Computed values

[r2SCAN+rVV10] clean molybdenum (110) surface, reaction Ru(EtCp)2 → Ru(EtCp)* + EtCp* (Ru(EtCp)2 = bis(ethylcyclopentadienyl)ruthenium) at a full inhibitor layer of aniline (bound by aniline → C6H6N* + ½ H2; 2.6 per nm²), surface cell area 1.54 nm² (remark: not checked against measurements; from a constrained structure, not a true saddle): transition-state energy (relative to the separated reactants) = 6.19 eV, activation barrier (from the adsorbed state) = 7.00 eV, shift of the transition-state energy by the inhibitor (inhibited less uninhibited surface, each at its best site) = 8.67 eV
[r2SCAN-D4//PBE0-D3(BJ)] gas-phase reaction Al(dmap)(CH3)2 → Al(CH3N(CH3)CH2CH(CH2)O)(CH3) + CH4, dmap: 1-dimethylamino-2-propoxide (remark: not checked against measurements): reaction enthalpy at 298 K = 115.5 kJ/mol
[DFT-r2SCAN] amorphous mixed oxide of indium, gallium and zinc in the atomic proportions 3:2:1, O atom (bonded to 3 In and 1 Zn; 3.38 Å from the defect) at an O vacancy holding one H (charge -1; as H on metal; the missing O was bonded to 3 In and 1 Ga; nearest metals Ga at 1.6 Å, In at 1.7 Å, In at 2.3 Å, In at 2.5 Å and Ga at 3.7 Å) (remark: such values missed their lab check; a learned potential made the glass; it may ionize in a larger cell; metals trap two of the electrons, and in HSE06 such forms are almost never as stable as charge +1): quadrupole coupling C_Q of ¹⁷O = -2.23 MHz, field-gradient asymmetry η = 0.88
[DFT-r2SCAN] α-Al2O3 (R-3c), interstitial C, charge 0, C1 symmetry, atom: the defect's C, with 1 O and 2 Al as neighbours: single-atom (Einstein) wavenumber (stiffest axis, with all other atoms held) = 1055 cm-1, single-atom (Einstein) wavenumber (middle axis, with all other atoms held) = 860 cm-1, single-atom (Einstein) wavenumber (softest axis, with all other atoms held) = 543 cm-1
[harmonic transition-state theory on optB88-vdW//rev-vdW-DF2] the reaction RhCp(CO)2* → Rh(CO)2* + (Cp)* on Rh(111) precovered with 5.7 NH per nm², 1.57 nm² cell (remark: the same calculation in rev-vdW-DF2 missed its lab check on clean surfaces' barriers; the barrier may be too high, as the path starts above the reactants' lowest state; DFT didn't follow the whole path; may be too fast, as any rise to the separated fragments isn't counted): log10 of the forward rate constant in s⁻¹ (200 °C) = 2.6, log10 of the forward rate constant in s⁻¹ (300 °C) = 4.4, log10 of the forward rate constant in s⁻¹ (400 °C) = 5.7, log10 of the reaction probability per collision from the gas (300 °C, if the layer doesn't block it) = 0.0
[HSE06 (partly with r2SCAN force constants) + T-matrix and Boltzmann transport] zinc blende aluminum phosphide (F-43m, No. 216), antimony-on-aluminum substitution (Sb_Al), charge state +2, free-carrier scattering neglected (remark: the same calculation in r2SCAN missed its lab check on dopants that give free carriers; the defect's scattering is probably a little low): lattice thermal conductivity at 300 K (1e17 defects/cm³) = 105 W/(m K), lattice thermal conductivity at 300 K (1e18 defects/cm³) = 101 W/(m K), lattice thermal conductivity at 300 K (1e19 defects/cm³) = 82.9 W/(m K), lattice thermal conductivity at 300 K (1e20 defects/cm³) = 42.8 W/(m K), lattice thermal conductivity at 300 K (1e21 defects/cm³) = 14.0 W/(m K)
[DFT-r2SCAN] scandium trialuminide (Pm-3m, No. 221), F trapped at a vacancy of Al (remark: not checked against measurements): log10 of the vacancies per host atom needed to trap half of the F (100 °C) = -17.0, log10 of the vacancies per host atom needed to trap half of the F (400 °C) = -9.6, log10 of the vacancies per host atom needed to trap half of the F (800 °C) = -6.2
[r2SCAN + harmonic transition-state theory on rescaled RPBE geometries and vibrations] Co (P63/mmc), B migration by the interstitial mechanism, ferromagnetic, in the fastest direction, within the (001) plane (remark: the same calculation in RPBE missed its lab check on diffusivities; this functional tends to overestimate metals' moments): log10 of the diffusivity in m²/s (100 °C) = -17.0, log10 of the diffusivity in m²/s (400 °C) = -12.0, log10 of the diffusivity in m²/s (800 °C) = -9.7, activation energy of diffusion (Arrhenius slope at 400 °C) = 0.84 eV, log10 of the diffusion prefactor D0 in m²/s (400 °C) = -5.7
[rev-vdW-DF2//r2SCAN+rVV10] AlCl3 adsorbed on Si0.5Ge0.5(100) with OH on the Si and H on the Ge of each dimer, on alternate sides of the row, undissociated, 0.82 molecules/nm² (remark: not checked against measurements; one random arrangement of the alloy): adsorption energy (against half a free Al2Cl6 molecule) = -1.08 eV
[DFT-r2SCAN] amorphous Ga-Zn-O with Ga:Zn = 2:1, Zn atom (bonded to 4 O; 3.95 Å from the defect) at interstitial H (charge -1; as H on metal; nearest metals Zn at 1.6 Å, Zn at 1.7 Å, Zn at 2.4 Å, Zn at 2.8 Å and Ga at 3.5 Å) (remark: not checked against measurements; a learned potential made the glass; usually not the lowest form at this charge; includes a lasting rearrangement of the glass; without the cell's charged background, about 0.2 eV higher per unit of positive charge; with the core hole its sign may differ): initial-state Zn 1s binding-energy shift (relative to its element's mean in the defect-free film) = -0.02 eV, initial-state Zn 1s binding-energy shift (relative to the same atom without the defect) = 0.08 eV
[DFT-r2SCAN] MoP (P-6m2), free-standing 0.8 nm thick (0001) film, 5 atomic layers, both faces Mo-terminated (remark: this method missed its lab check on elements' work functions; magnetic here, unlike the bulk, perhaps spuriously): work function = 4.19 eV
[transition-state theory on r2SCAN+rVV10] methylated amorphous SiO2 with 2.8 Si-CH3/nm² and 1.4 OH/nm² (model of SiOCH), RuO4 adsorbed on a full inhibitor layer of pivalic acid (bound by tBuCOOH + OH* → C5H9O2* + H2O; 0.7 per nm²), surface cell area 1.45 nm² (remark: not checked against measurements; one patch of a glass that a learned potential made; the slab may have a lower form; with estimated vibrations): Arrhenius activation energy of molecular desorption (250 °C) = 0.50 eV, log10 of the prefactor of molecular desorption in s⁻¹ (250 °C) = 15.4, log10 of the rate constant of molecular desorption in s⁻¹ (150 °C) = 9.4, log10 of the rate constant of molecular desorption in s⁻¹ (250 °C) = 10.6, log10 of the rate constant of molecular desorption in s⁻¹ (350 °C) = 11.3
[rev-vdW-DF2] CH3NC(CH3)O/Ru(0001): shortest bond from adsorbate N to surface Ru = 2.28 Å, shortest bond from adsorbate O to surface Ru = 2.08 Å, longest C-N bond length within the adsorbate = 1.47 Å, C-C bond length within the adsorbate = 1.50 Å, C-O bond length within the adsorbate = 1.27 Å
[HSE06 at r2SCAN's lattice] gallium nitride, vacancy–hydrogen defect pair (v_N–H_i), Cs geometry, charge q = 0: mean distance from H to 2 Ga neighbours (for the defect's H) = 1.678 Å
[LAK on r2SCAN geometries] amorphous In-Ga-Zn oxide (In:Ga:Zn = 5:1:6), O atom (bonded to 2 In and 2 Zn; 3.05 Å from the defect) at interstitial H (charge -1; as H on metal; nearest metals Zn at 1.7 Å, Zn at 1.8 Å, Zn at 2.7 Å, Zn at 3.1 Å and Zn at 3.2 Å) (remark: such values missed their lab check; a learned potential made the glass; usually not the lowest form at this charge): quadrupole coupling C_Q of ¹⁷O = -2.21 MHz
[rev-vdW-DF2//r2SCAN+rVV10] bare W(110), reaction HfCp(NMe2)3 → C11H22HfN3* + H* (by C-H scission; HfCp(NMe2)3 = (cyclopentadienyl)tris(dimethylamido)hafnium) at a full inhibitor layer of pyridine (bound by pyridine → C5H4N* + ½ H2; 4.7 per nm²), 1.48 nm² cell (remark: not checked against measurements): transition-state energy (relative to the separated reactants) = 2.45 eV, activation barrier (from the adsorbed state) = 3.05 eV, shift of the transition-state energy by the inhibitor (inhibited less uninhibited surface, each at its best site) = 5.12 eV